First-principles data

Calculations on the dissociation step *COOH → *CO + *OH on the (110) facet of RhAl terminated by both Al and Rh with harmonic transition-state theory on rev-vdW-DF2 (remark: this method missed its lab check on barriers; the saddle is mainly another motion than the bond's breaking) yield a log10 of the rate constant of the forward reaction in s⁻¹ at 200 °C of 7.7, a log10 of the rate constant of the forward reaction in s⁻¹ at 300 °C of 8.7, a log10 of the rate constant of the forward reaction in s⁻¹ at 400 °C of 9.4 and a base-10 logarithm of the per-site reverse rate constant in s⁻¹ at 300 °C and unit coverages of -0.7.
With r²SCAN-D4//PBE0-D3(BJ), we obtain for the gas-phase reaction SnMe3(OiPr) → SnMe3 + OiPr (remark: not checked against measurements) a reaction enthalpy for bond cleavage at 298 K of 325.5 kJ/mol.
Calculations on the β-Ga2O3 (-201) twin boundary with HSE06 (remark: not checked against measurements) yield an interfacial work of separation of 1.64 J/m2.
With DD-PBE0 on HSE06 geometries, we obtain for a substitutional Se impurity at the O site in quartz (SiO2) [No. 154] (charge +1, spin 1/2, about C1 symmetry, nucleus: O with 2 Si at 1.59 to 1.64 Å, 3.0 Å from the atom with the most spin) an isotropic hyperfine parameter a for ¹⁷O of -2.27 MHz, a uniaxial hyperfine constant b of the oxygen-17 nucleus (A∥ = a + 2b) of -3.36 MHz, a ¹⁷O NQCC of -5.44 MHz and an integrated spin magnetization in the atom's Voronoi volume of 0.019 electrons.
With transition-state theory on r²SCAN+rVV10, we obtain for bis(ethylbenzene)molybdenum adsorbed on a full inhibitor layer of pyridine (bound by pyridine → C5H4N* + ½ H2; 4.6 per nm²) on clean (110) surface of molybdenum (surface cell area 1.54 nm²) (remark: not checked against measurements; a structure isn't fully relaxed; with estimated vibrations) an Arrhenius parameter E_a of molecular desorption at 250 °C of 0.69 eV, a log10(A_des / s⁻¹) for molecular desorption at 250 °C of 18.4, a log10 k_des (k_des in s⁻¹) for desorption of the intact molecule at 150 °C of 10.2, a log10 k_des (k_des in s⁻¹) for desorption of the intact molecule at 250 °C of 11.8 and a log10 k_des (k_des in s⁻¹) for desorption of the intact molecule at 350 °C of 12.9.
With PBEsol, we obtain for ZrO2 with the monoclinic P21/c structure, Be acceptors on 3.12% of the cation sublattice, O-site vacancies (1.56%) providing charge compensation (coherent with the (111) plane of the polar phase at 0% biaxial strain, in its own most stable orientation, one SQS supercell (Zr31BeO63)) (remark: not checked against measurements; the monoclinic phase is strongly distorted) a shortest pseudocubic lattice parameter of 5.099 Å, an intermediate pseudo-cubic cell parameter of 5.173 Å and a longest pseudocubic lattice constant of 5.365 Å.
Calculations on the gas-phase dissociation InH2(OEt)⁻ → InH(OEt)⁻ + H with ωB97M-V//ωB97X-D3(BJ) (remark: not checked against measurements) yield a 0 K dissociation energy of 1.81 eV.
With HSE06 on r²SCAN geometries, we obtain for an extra Zn atom in amorphous SiO2 with one OH group to six Si (charge +1, Fermi level at mid-gap, mean over cells' lowest sites) (remark: not checked against measurements; the glass is a bond-switching model) an insertion energy relative to an isolated Zn atom of 0.17 eV.
Calculations on RuAl(110)/WC-type TaN(0001) CSL heterointerface (Ta-terminated TaN) with interstitial F (energetically preferred site, 1.51 nm² of interface per solute atom, 6:10 surface cells matched at 24.7°, mismatch strain of 1.6% and -0.5% taken up by TaN) with r2SCAN (remark: an idealized interface, with no sites tried inside the TaN) yield a solute-to-nearest-Ta distance for the F solute of 2.00 Å, a solute-to-nearest-Al distance for the F solute of 2.37 Å, a solute-to-nearest-N distance for the F solute of 2.51 Å, a Bader charge on the F solute atom of -0.84 e and an atomic volume of the F solute (Voronoi) of 10.9 Å3.
Calculations on the dissociative (e,2e) reaction of gas-phase RuBr leading to Br⁺ and atomic Ru with r²SCAN-D4//ωB97X-D3(BJ) (remark: not checked against measurements; an atom's spin-orbit lowering may be too small) yield a thermodynamic threshold energy at 0 K of 15.12 eV.
With HSE06 on r²SCAN geometries, we obtain for an O atom (bonded to 1 In, 1 Ga and 2 Zn; 3.17 Å from the defect) at an O vacancy holding one H (charge -1; as H on metal; the missing O was bonded to 1 In and 2 Zn; nearest metals Zn at 1.9 Å, Zn at 1.9 Å, In at 2.5 Å, Zn at 3.0 Å and Ga at 3.1 Å) in non-crystalline In–Ga–Zn oxide with [In]:[Ga]:[Zn] = 1:1:4 (remark: such values missed their lab check; a learned potential made the glass; metals trap two of the electrons, and in HSE06 such forms are almost never as stable as charge +1; includes a lasting rearrangement of the glass) a C_Q(¹⁷O) of -2.22 MHz.
With LAK on r²SCAN geometries, we obtain for an O atom (bonded to 3 In and 1 Zn at 1.88 to 2.45 Å) in non-crystalline In–Ga–Zn oxide with [In]:[Ga]:[Zn] = 4:2:3 (quenched structure 4, no defects) (remark: such values missed their lab check; a learned potential made the glass; the sign means little, as η is near 1) a C_Q(¹⁷O) of -3.09 MHz.
With r²SCAN+rVV10, we obtain for Hf0.5Zr0.5O2 in the polar orthorhombic Pca2_1 phase (stress-free, single Hf16Zr16O64 special quasirandom structure, lowest-barrier path found without constraints for polarization reversal in 32 formula units) a saddle-point volume per cation site of 33.22 Å3 and a computed band-gap energy (at the transition state) of 4.61 eV.
Calculations on the reaction Hf(NMe2)4 → Hf(NMe2)3* + NMe2* (Hf(NMe2)4 = tetrakis(dimethylamido)hafnium) on (2×1) oxygen-covered W(110) surface (½ ML in threefold sites) (1.13 nm² supercell, gas pressure 10 Pa) with transition-state theory on r²SCAN+rVV10 (remark: this method missed its lab check on sticking probabilities; no saddle was found; the adsorbed molecule has a nearly broken bond) yield a log10 of the gross forward rate per site in s⁻¹ at 250 °C, not corrected for the reverse reaction of 4.1.
With r²SCAN+rVV10, we obtain for the reaction As (second layer) + Si (top layer) → As (top layer) + Si (second layer) (direct exchange between the top two layers; the two bonded atoms swap places directly, with no adatom or vacancy to help) on biaxially strained (+1.5%) clean Si(001)-(2×1) (2.44 nm² supercell) (remark: a bare dimer is flat rather than buckled in some state; its electronic state is in doubt; on this stretched face a flat dimer may be lower) a ΔE_ZPE of activation of -0.01 eV.
Calculations on a Ga atom (bonded to 4 O at 1.83 to 1.89 Å) (the lower in coupling of 2 such) in amorphous In-Ga-Zn oxide (In:Ga:Zn = 3:1:2) (defect-free, quenched sample 5) with r2SCAN (remark: such values missed their lab check; a learned potential made the glass) yield a nuclear quadrupole coupling constant C_Q of ⁷¹Ga of 15.2 MHz and an electric-field-gradient (EFG) asymmetry η of 0.65.
With harmonic transition-state theory on RPBE//rev-vdW-DF2, we obtain for the reaction SiClI* → SiI* + Cl* on Ni-terminated δ-Ni2Si(100) (axes b < a < c) (remark: an adsorbate has partly split) a log10 of the rate constant of the forward reaction in s⁻¹ at 200 °C of 5.2, a log10 of the rate constant of the forward reaction in s⁻¹ at 300 °C of 6.4 and a log10 of the rate constant of the forward reaction in s⁻¹ at 400 °C of 7.3.
Calculations on PtSn4 [Ccce] (r2SCAN structure, axes c < a < b) with HSE06 + Boltzmann transport with a constant mean free path (remark: the same calculation in r2SCAN missed its lab check; a component's sign depends on the scattering that is assumed) yield an ordinary Hall coefficient R_0 at 295 K in a weak field parallel to a (negative for electron-like carriers) of -4.34 ×10⁻¹⁰ m³/C, an ordinary Hall coefficient for B ∥ b and ω_cτ ≪ 1 at 295 K (R_H < 0 for electrons) of 8.50 ×10⁻¹⁰ m³/C, an ordinary Hall resistivity per unit field ρ_H/B at 295 K for weak B along c (negative for electron-like conduction) of 3.81 ×10⁻¹⁰ m³/C and a directionally averaged low-field Hall coefficient R_0 at T = 295 K of 2.65 ×10⁻¹⁰ m³/C.
Calculations on the reaction Al(CH3)3F* → Al(CH3)3* + F* on Al-terminated RuAl(100) precovered with 16.7 F per nm² (supercell area of 1.07 nm²) with rev-vdW-DF2 (remark: the barrier may be far too high, as the path may not begin at the reactant's lowest pose; the saddle has no imaginary mode on a rigid slab; the surface itself rearranges; the layer rearranges into a higher form than its reference, and a lower one may exist; the search may have missed a lower arrangement of the layer) yield a length of the breaking Al-F bond in the transition state of 2.17 Å, a Q_ads^TS (Bader, net) of -0.65 e and a ZPE(TS) − ZPE(reactant state) of 0.00 eV.
With BEEF-vdW on rescaled rev-vdW-DF2 geometries, we obtain for an interstitial O atom beneath the Cu(111) surface (weakest-bound O at 5.9 atoms/nm² (3/cell), most stable subsurface site at depth ≤ 2.15 Å, others still adsorbed) (remark: the same calculation in rev-vdW-DF2 missed its lab check on pure metals; a host atom moved far off its site) a relative energy (on-surface oxygen taken as zero) of 0.81 eV.
With r²SCAN+rVV10, we obtain for the reaction O-H* + HfCp(NMe2)3 → O-Hf(C5H5)(NMe2)2* + HNMe2 (HfCp(NMe2)3 = (cyclopentadienyl)tris(dimethylamido)hafnium) at a full inhibitor layer of pyrrole (bound by pyrrole + OH* → C4H4N* + H2O; 3.3 per nm²), less one molecule per cell, on amorphous HfO2 surface with an OH density of 6.7 nm⁻² (surface cell area 1.19 nm²) (remark: an unconfirmed saddle; one patch of a glass that a learned potential made) a H–N distance of the forming or breaking bond in the activated complex of 1.33 Å, a Hf–O distance of the forming or breaking bond in the activated complex of 2.22 Å, an O–H distance of the forming or breaking bond in the activated complex of 1.16 Å and a Hf–N distance of the forming or breaking bond in the activated complex of 2.43 Å.
With r²SCAN+rVV10, we obtain for Si substituting for Hf at the 180° domain wall on (100) in ferroelectric orthorhombic (Pca2_1) Hf0.5Zr0.5O2 (tetragonal distortion pattern retained, polar layers in registry, alternating (001) cation planes, q = 0, defect at fractional coordinates (0, 0, 0) of the nonpolar parent, 51 Å² of wall per defect) a shortest silicon bond at the most stable domain-wall position of 1.67 Å, a Bader charge of Si at its most stable site at the domain wall of 3.30 e, a d_min(Si) in the preferred domain of 1.67 Å and an AIM charge of Si (Bader partitioning) in the domain of lowest energy of 3.30 e.
Calculations on the reaction HfCpCl3 → C5H4Cl3Hf* + H* (by C-H scission; HfCpCl3 = trichloro(cyclopentadienyl)hafnium) at a full inhibitor layer of acetic acid (bound by AcOH → C2H3O2* + ½ H2; 7.6 per nm²), less one molecule per cell, on clean (0001) surface of ruthenium (surface cell area 1.57 nm²) with rev-vdW-DF2//r²SCAN+rVV10 (remark: not checked against measurements) yield a transition-state level, with the zero of energy at the separated reactants of 1.39 eV, an activation energy from the adsorbed state of 1.73 eV, a ΔE‡ shift of the TS level by the inhibitor (inhibited − uninhibited, best site on each) of 3.37 eV and a ΔE_rxn (separated reactants → adsorbed products) of 1.16 eV.
With r²SCAN+rVV10, we obtain for charge-compensated Sc-doped tetragonal Hf0.5Zr0.5O2 (P42/nmc) with Sc on 6.25% of cation sites and vacancies on 1.56% of O sites (zero pressure, one Hf15Zr15Sc2O63 SQS) an average AIM (Bader) charge of Sc of 2.13 e, an average AIM (Bader) charge of Hf of 2.74 e, an average AIM (Bader) charge of Zr of 2.70 e and an average AIM (Bader) charge of O of -1.36 e.
Calculations on SiClI2 adsorbate on the silicon-terminated (111) face of TiSi2 in the C54 structure with rev-vdW-DF2 yield a shortest adsorbate-to-substrate Si–Ti bond distance of 2.57 Å, a shortest Si(adsorbate)–Si(surface) bond length of 2.79 Å, a shortest adsorbate-to-substrate I–Si bond distance of 3.03 Å, a r(Cl–Si) within the adsorbate of 2.12 Å and a maximum Si–I bond distance in the adsorbate of 2.63 Å.
With PBEsol (partly with r²SCAN force constants) + T-matrix and Boltzmann transport, we obtain for a Li interstitial defect in rock-salt MgO (q = +1, n_def = 1 × 10²⁰ cm⁻³, no scattering by free carriers) (remark: the same calculation in r2SCAN missed its lab check on dopants that give free carriers; the defect's scattering is probably a little low) a mean phonon-defect scattering rate at 2 THz (force-constant perturbation only) of 3.8 ns⁻¹, a mean phonon-defect scattering rate at 3 THz (force-constant perturbation only) of 22 ns⁻¹, a mean phonon-defect scattering rate at 4 THz (force-constant perturbation only) of 66 ns⁻¹, a mean phonon-defect scattering rate at 6 THz (force-constant perturbation only) of 120 ns⁻¹, a mean phonon-defect scattering rate at 8 THz (force-constant perturbation only) of 130 ns⁻¹ and a mean phonon-defect scattering rate at 12 THz (force-constant perturbation only) of 190 ns⁻¹.
With RPBE//rev-vdW-DF2, we obtain for the reaction Al(hfac)(CH3)* → Al(hfac)* + CH3* on Al-terminated θ-CuAl2(001) (hfac: hexafluoroacetylacetonate) an activation energy from the adsorbed reactant of 1.45 eV.
Calculations on Ga diffusing interstitially in 4H-SiC (path: the lowest for long-range travel within one plane, charge +1) with HSE06 (remark: a rival form or path lies close; not checked against measurements) yield a ΔV_m (> 0 if the migration barrier rises under compression) of 1.9 Å3, a dE_m/dε for in-plane biaxial strain, (001) plane (ε > 0 in tension) of -13 meV/%, a smallest signed change in migration barrier per unit tensile strain over all orientations, uniaxial stress along [100] of -24 meV/% and a (∂E_m/∂ε)_max over orientations, uniaxial stress along [100], tension positive of 25 meV/%.
Calculations on Ir(cyclo[C(CHCH3)CHCHCHCH])(cod) adsorbed on Ir(111) (cod: 1,5-cyclooctadiene) with optB88-vdW//rev-vdW-DF2 (remark: the same calculation in rev-vdW-DF2 missed its lab check) yield a formation energy with Ir(s), CH4(g) and H2(g) as reference states of 11.68 eV.
With PBEsol on r²SCAN geometries, we obtain for Ru on Ta's site in amorphous TaB2 (mean over sites) (remark: not checked against measurements; a learned potential made the glass; sites were chosen for an easy hop of the host's atom) a binding energy with an adjacent tantalum vacancy, positive when binding is favorable of -0.01 eV, a migration barrier into a neighboring Ta vacancy of 1.11 eV and an excess activation energy of vacancy-mediated hopping over Ta's own (hop barrier difference less vacancy binding) of -0.85 eV.
Calculations on an ordered monolayer of the thiol C2H6S (R-SH → RS* + ½ H2, R = ethyl) on pristine (110) facet of Ta (grafting density 3.72 molecules/nm², 2 per simulation cell) with rev-vdW-DF2 yield an avg. no. of bonds to substrate of 4 per molecule and a bond length ⟨r(S_mol–Ta_surf)⟩ of 2.58 Å.
With HSE06 (relaxed in HSE06), we obtain for N on O's site in amorphous In-Ga oxide (In:Ga = 1:2) (at an O site originally bonded to Ga at 1.85 Å, In at 2.12 Å, In at 2.19 Å, Ga at 2.21 Å) (remark: a learned potential made the glass; not checked against measurements, and a related check on crystals missed; one site in one model) a transition level ε(+/-) measured from the VBM of 1.48 eV.